DFT results

Calculations on V_O–2H complex near the interface of a-Al2O3 on a-InGa3Zn2O8 (distance from interface 2 into the amorphous Al2O3: 0.4 Å) with HSE06 (remark: one site in one model; one charge is only metastable; includes a wider rearrangement of the stack; this method missed its lab check) yield an E(+2/+1) − EV, with EV of amorphous InGa3Zn2O8 of 5.81 eV and an E(+2/0) − EV, with EV of amorphous InGa3Zn2O8 of 3.50 eV.
With HSE06, we obtain for near-interface oxygen vacancy in a-HfO2/a-InGa3Zn2O8 (mixed Ga/Hf/Zn coordination (1/1/1), 0.7 Å inside a-InGa3Zn2O8 from interface 1) (remark: one site in one model; one charge is only metastable; the glass itself may hold the carrier; a nearby site is lower; a lower state of another sort isn't counted; not converged with the cell's size; a lower structure may be missing; this method missed its lab check) an E(+2/0) − EV, with EV of amorphous InGa3Zn2O8 of 3.06 eV, an energy from the +2/0 transition level up to the amorphous InGa3Zn2O8 CBM of -0.20 eV, an E(+2/0) − EV, with EV of amorphous HfO2 of 2.52 eV and an energy from the +2/0 transition level up to the amorphous HfO2 CBM of 3.04 eV.